{"formula": "amorphous In2O3 (a-In2O3)", "case": "O atom (bonded to 4 In; 2.91 Å from the defect) at an O vacancy (charge 0; the missing O was bonded to 3 In; nearest metals In at 1.5 Å, In at 2.0 Å, In at 2.3 Å, In at 3.4 Å and In at 3.6 Å)", "xc": "HSE06 on r2SCAN geometries", "remark": "such values missed their lab check; a learned potential made the glass; it may ionize in a larger cell", "quadrupole coupling C_Q of ¹⁷O [MHz]": 4.70}
{"formula": "initially bare Si(100), with buckled dimers (p(2×2)), after adsorbing 3.4 HBr per nm²", "case": "removal of one surface atom as SiBr(g), 1.18 nm² cell", "xc": "RPBE//r2SCAN+rVV10", "remark": "not checked against measurements; an upper bound", "removal energy (at the easiest site found, with any ligands taken from the surface) [eV]": 5.29}
{"formula": "amorphous InGaZnO4 surface bearing 6.9 OH groups per nm²", "case": "reaction HfCl4 → HfCl3* + Cl* at a full inhibitor layer of butanethiol (bound by BuSH + OH* → C4H9S* + H2O; 5.2 per nm²), 1.16 nm² surface unit cell", "xc": "r2SCAN+rVV10", "remark": "not checked against measurements; a surface atom is drawn up, over an unknown barrier; in the adsorbed product the ligand only bridges to the surface; one patch of a glass that a learned potential made; the slab has a lower form", "reaction energy (from the separated reactants to the adsorbed products) [eV]": -0.28}
{"formula": "perovskite SrTiO3 with 1 La for Sr and 1 Ga for Ti in 8 formula units", "case": "one quasi-random cell, stress-free, space group P1, pseudocubic axes a ≤ b ≤ c", "xc": "PBEsol", "remark": "not checked against measurements", "lattice constant a [Å]": 3.876, "lattice constant b [Å]": 3.886, "lattice constant c [Å]": 3.901, "volume per formula unit [Å³]": 58.77, "mean bond angle at the anions that join octahedra [degrees]": 168.9, "largest deviation of a cell angle from 90° [degrees]": 0.2}
{"formula": "gas-phase reaction SiCl3OCH3 → SiCl3OCH2 + H", "xc": "rev-vdW-DF2//PBE0-D3(BJ)", "remark": "not checked against measurements", "reaction enthalpy at 298 K [kJ/mol]": 407.2}
{"formula": "fcc metallic rhodium", "case": "Zr_Rh defect", "xc": "r2SCAN", "remark": "the same calculation in PBEsol missed its lab check", "relaxation volume [Å³]": 6.3, "slope of the formation energy with tensile biaxial strain in the (111) plane [meV/%]": -162, "slope of the formation energy with tensile strain under uniaxial stress along [100] [meV/%]": -43}
{"formula": "amorphous Al2O3 surface bearing 7.2 OH groups per nm²", "case": "reaction O-H* + MoOCl4 → O-MoOCl3* + HCl at a full inhibitor layer of ethanol (bound by EtOH + OH* → C2H5O* + H2O; 5.4 per nm²), less one molecule per cell,, in-plane cell area 1.11 nm², pressure of the gas 10 Pa", "xc": "transition-state theory on rev-vdW-DF2//r2SCAN+rVV10", "remark": "not checked against measurements; from a constrained structure, not a true saddle; one patch of a glass that a learned potential made; the slab has a lower form; with estimated vibrations", "log10 of the net rate per site in s⁻¹, ignoring competing reactions (250 °C)": -12.4, "log10 of the net rate per site in s⁻¹, ignoring competing reactions (400 °C)": -9.8, "log10 of the net rate per site in s⁻¹, ignoring competing reactions (550 °C)": -8.1}
{"formula": "removal of one fluorine atom from an isolated GaF(NH2) molecule to leave Ga(NH2)", "xc": "ωB97M-V//ωB97X-D3(BJ)", "remark": "not checked against measurements", "bond dissociation energy at 0 K [eV]": 3.43}
{"formula": "Mo⁺ + Br⁻ ion-pair channel in gas-phase electron–MoBr collisions", "xc": "CCSD(T)//ωB97X-D3(BJ)", "remark": "not checked against measurements", "thermochemical threshold energy at 0 K [eV]": 6.98}
{"formula": "Mo(110) bearing 3.6 terrace F per nm²", "case": "etch step *MoOF + *F → MoOF2(g) (the Mo is an adatom, and takes F from the terrace), surface unit cell of 1.12 nm²", "xc": "transition-state theory on r2SCAN+rVV10", "remark": "not checked against measurements; a higher saddle may lie on the way; a lower path may exist; the products lie above the transition state", "log10 of the rate constant of crossing the barrier in s⁻¹ (25 °C)": -1.6, "log10 of the rate constant of crossing the barrier in s⁻¹ (250 °C)": 4.5, "log10 of the rate constant of crossing the barrier in s⁻¹ (600 °C)": 7.8}
{"formula": "the gas-phase reaction TiI4 + HF → TiFI3 + HI", "xc": "PBE0-D3(BJ)", "remark": "not checked against measurements", "reaction enthalpy at 298 K [kJ/mol]": -22.1, "reaction entropy at 298 K and 1 bar [J/(mol K)]": 23}
{"formula": "a free-standing (111) film of 5 cation layers cut from polar orthorhombic (Pca21) ZrO2", "case": "polar axis c, with 4 H2O taken up on each face per 46 Å² cell", "xc": "r2SCAN on r2SCAN+rVV10 geometries", "remark": "not checked against measurements; includes the effect of the field from its faces' net charge", "excess energy per surface area (mean of both faces, relative to the crystal and free H2O at 0 K) [J/m²]": -0.221, "energy relative to the bulk monoclinic (P21/c) phase and free H2O at 0 K [meV per cation]": -13.2}
{"formula": "copper", "sg": "Fm-3m, cubic", "case": "W solute atom at the (111) surface, substitutional W on a first-layer Cu site at the base of the {100}-microfaceted (A) step of unreconstructed (557), terrace width 12.4 Å, W spacing 7.6 Å along the step", "xc": "RPBE on rescaled PBEsol geometries", "magnetic moment of W [μB]": 0.3}
{"formula": "gas-phase reaction Ir(thd)(C2H4)2 → Ir(thd)(C2H4) + C2H4", "case": "thd: 2,2,6,6-tetramethyl-3,5-heptanedionato", "xc": "a collision-limit estimate on ωB97M-V//PBE0-D3(BJ)", "remark": "not checked against measurements", "log10 of an upper bound on the high-pressure rate constant in s⁻¹ (200 °C)": -5.4, "log10 of an upper bound on the high-pressure rate constant in s⁻¹ (300 °C)": -1.1, "log10 of an upper bound on the high-pressure rate constant in s⁻¹ (400 °C)": 1.9}
{"formula": "wurtzite GaN with La on 16.7% of the cation sites", "case": "(0001) film at -1% biaxial strain, one quasi-random Ga40La8N48 cell", "xc": "r2SCAN", "remark": "not checked against measurements", "longitudinal sound speed along c at open circuit [km/s]": 6.90}
{"formula": "Zn substituting for one Si atom at a depth of 1.9 Å in Si-terminated PtSi(011)", "case": "b < a < c setting", "xc": "r2SCAN+rVV10 on rescaled rev-vdW-DF2 geometries", "remark": "the same calculation in rev-vdW-DF2 missed its lab check on pure metals", "substitution energy (Zn taken from solid Zn, Si returned to solid Si) [eV]": 0.27, "segregation energy (from the like site 5.1 Å deep, negative if this site is favored) [eV]": 0.47}
{"formula": "the reaction acac* → CH3C(O)CHC(CH2)O* + H* on Al/Ir-terminated IrAl(110)", "case": "acac: acetylacetonate", "xc": "rev-vdW-DF2", "remark": "not checked against measurements", "reaction energy (each species adsorbed separately) [eV]": -0.39}
{"formula": "In-Ga-Zn oxide (amorphous, 2:1:2 metal atomic ratio)", "case": "O atom (of a hydroxyl; neighbours Zn at 1.94 Å (which has 4 O), In at 2.06 Å (5 O); H at 0.979 Å; 0.98 Å from the defect) at interstitial H (charge +1; as a hydroxyl; nearest metals Zn at 2.5 Å, Zn at 2.5 Å, Zn at 2.5 Å, In at 2.6 Å and In at 2.7 Å)", "xc": "r2SCAN with a full core hole", "remark": "such values missed their lab check; a learned potential made the glass; the structure isn't a minimum in HSE06", "shift of the onset of the O K-edge absorption (relative to the same atom without the defect) [eV]": 1.20, "shift of the centroid of the O K-edge absorption (relative to the same atom without the defect) [eV]": 1.05}
{"formula": "α-cristobalite SiO2(101) with 4.9 single Si-OH groups per nm²", "case": "etch step (*O)3Si(CH3) + O(g) → (*O)3Si(CH2•) + OH(g) (O• taking H), surface unit cell of 1.63 nm²", "xc": "r2SCAN+rVV10", "Bader charge of the reacting C atom at the transition state [e]": -0.81, "Bader charge of the reacting H atom at the transition state [e]": 0.17, "Bader charge of the reacting O atom at the transition state [e]": -0.24}
{"formula": "gallium(III) arsenide", "sg": "F-43m, cubic", "case": "Te substituting for As at the (111) coherent twin boundary, rotation twin, q = +1", "xc": "HSE06 on r2SCAN geometries (VASP)", "remark": "not checked against measurements; uncertain by about 0.005 eV from the potential step across the fault", "segregation energy (on the site nearest the fault plane, negative if bound, from the side of the polar fault on which the guest's energy is lower) [eV]": -0.030}
{"formula": "wurtzite gallium(III) nitride", "case": "Vac_Ga defect, net magnetization 2 μB (q = -1), 1 μB (q = -2)", "xc": "DD-r2SCAN", "mass-weighted displacement ΔQ between the charge states (-1/-2) [amu^½ Å]": 1.69, "largest displacement of an atom between the charge states (-1/-2) [Å]": 0.11}
{"formula": "In-Ga-Zn oxide (amorphous, 4:2:3 metal atomic ratio)", "case": "O atom (bonded to 2 In, 1 Ga and 1 Zn; 2.79 Å from the defect) at an O vacancy holding two H (charge 0; as two H on metals; the missing O was bonded to 4 In; nearest metals In at 2.1 Å, In at 2.2 Å, In at 2.6 Å, In at 2.6 Å and In at 3.3 Å)", "xc": "r2SCAN", "remark": "such values missed their lab check; a learned potential made the glass", "quadrupole coupling C_Q of ¹⁷O [MHz]": -2.76, "field-gradient asymmetry η": 0.73}
{"formula": "In-Ga-Zn oxide (amorphous, 1:1:4 metal atomic ratio)", "case": "O atom (bonded to 1 In and 3 Zn; 3.63 Å from the defect) at an O vacancy (charge +2; the missing O was bonded to 1 In, 1 Ga and 1 Zn; nearest metals In at 2.3 Å, Zn at 2.5 Å, Ga at 2.7 Å, In at 3.4 Å and In at 3.5 Å)", "xc": "r2SCAN", "remark": "such values missed their lab check; a learned potential made the glass", "quadrupole coupling C_Q of ¹⁷O [MHz]": 2.94, "field-gradient asymmetry η": 0.36}
{"formula": "amorphous In-Zn oxide (In:Zn = 1:3)", "case": "Zn atom (bonded to 4 O; 3.63 Å from the defect) at an O vacancy (charge +2; the missing O was bonded to 2 In and 2 Zn; nearest metals In at 1.6 Å, Zn at 2.8 Å, In at 2.8 Å, Zn at 3.2 Å and Zn at 3.2 Å)", "xc": "HSE06 on r2SCAN geometries", "remark": "such values missed their lab check; a learned potential made the glass; includes a lasting rearrangement of the glass", "quadrupole coupling C_Q of ⁶⁷Zn [MHz]": 37.8}
{"formula": "the reaction Ti(HN(CH3)2)(N(CH3)2)(NH)* → Ti(N(CH3)2)(NH)* + HN(CH3)2* on N/Ti-terminated TiN(100)", "xc": "rev-vdW-DF2", "remark": "this method puts whole depositions too far uphill", "reaction energy (each species adsorbed separately) [eV]": 0.15}
{"formula": "atomically adsorbed hydrogen on SiCl-covered CoSi2(111) (Si-terminated, initial SiCl coverage 5.4/nm²)", "case": "1.12 nm² surface supercell", "xc": "r2SCAN+rVV10//rev-vdW-DF2", "remark": "the same calculation in rev-vdW-DF2 missed its lab check on clean surfaces", "formation energy (against H2(g)) [eV]": -0.35, "change in adsorption energy from the clean surface (positive if weaker) [eV]": 0.15}
{"formula": "4H-SiC(0001), with one H on each top Si atom, after adsorbing 1.0 O per nm²", "case": "removal of one surface atom as SiO(g), surface unit cell of 0.98 nm²", "xc": "rev-vdW-DF2//r2SCAN+rVV10", "remark": "not checked against measurements; an upper bound; on the hexagonally stacked one of this polytype's two terraces", "removal energy (at the easiest site found, with any ligands taken from the surface) [eV]": 6.46}
{"formula": "3R-tantalum carbosulfide", "sg": "R-3m, rhombohedral", "case": "r2SCAN-optimized geometry", "xc": "r2SCAN with spin–orbit coupling + Boltzmann transport with a constant relaxation time", "remark": "the same calculation in r2SCAN missed its lab check on Hall coefficients for a constant mean free path; without dispersion, so weakly bound layers or chains may lie too far apart; so anisotropic that a polycrystal's value can lie far from the mean; numerically unsure, as it hardly conducts in one direction", "ordinary weak-field Hall coefficient at 295 K (negative if electron-like) (field along a) [×10⁻¹⁰ m³/C]": 4.51, "ordinary weak-field Hall coefficient at 295 K (negative if electron-like) (field along c) [×10⁻¹⁰ m³/C]": -1.87, "ordinary weak-field Hall coefficient at 295 K (negative if electron-like) (averaged over directions) [×10⁻¹⁰ m³/C]": 2.38}
{"formula": "Se on Sn's site in free-standing monolayer SnSe (puckered)", "xc": "r2SCAN+rVV10 with spin–orbit coupling", "remark": "the same atoms are lower as another defect; an unsure charge correction; such values missed their lab check", "transition level above valence band (0/-2) [eV]": 0.40, "transition level below conduction band (0/-2) [eV]": 0.90, "transition level relative to the vacuum level (0/-2) [eV]": -4.25}
{"formula": "heavily indium-doped SiGe (F-43m, 1.5×10²¹ dopant atoms/cm³ on 6.25% of the germanium sites)", "case": "ordered alloy supercell, periodic charge-neutral doping, pristine r2SCAN lattice constants, SOC not included", "xc": "TASK on r2SCAN geometries", "remark": "not checked against measurements", "Fermi level below the valence band edge [eV]": 0.447, "Fermi level below the conduction band edge [eV]": 1.380}
{"formula": "In_Hf point defect close to the interface of amorphous HfO2 on amorphous InGaZn4O7", "case": "distance to interface 1 = 1.1 Å, in a-HfO2, O coordination number 7", "xc": "HSE06", "remark": "one site in one model; shallow levels aren't counted", "stable charge with the Fermi level at the VBM of amorphous InGaZn4O7 [e]": 0.00, "stable charge with the Fermi level at the CBM of amorphous InGaZn4O7 [e]": -1}
{"formula": "bare monoclinic-phase HfO2 (001) substrate", "case": "Si atom (in C3H9Si; bonded to 3 C, and to O of the surface) of reacted SiMe3Cl (split into C3H9Si (on O) and Cl (on Hf)), adsorbed at an areal density of 0.95/nm²", "xc": "HSE06 ΔSCF on r2SCAN+rVV10 geometries", "remark": "not checked against measurements; the surface is metastable, as it has a lower form; other products may be lower", "core-level Si 2p3/2 binding-energy shift (relative to Si bonded to 3 C and Cl in gaseous SiMe3Cl) [eV]": -0.74}